{"compound": "AgLi3Se2", "space_group": "Ibam", "method": "DFT-r2SCAN", "G-modulus [GPa]": 18, "Young's modulus of elasticity [GPa]": 46}
{"compound": "Ga2CoHf6", "space_group": "P-62m", "method": "DFT-r2SCAN", "G-modulus [GPa]": 68, "Young's modulus of elasticity [GPa]": 173}